1. TiCp2Cl2 adsorbed on α-cristobalite SiO2(101) with 4.9 single silanols per nm², coverage 0.61 per nm², intact: HSE06-D3//r²SCAN+rVV10 (remark: the same calculation in r2SCAN+rVV10 missed its lab check) adsorption energy, defined as E(adsorbate/surface) − E(surface) − E(free adsorbate) -1.04 eV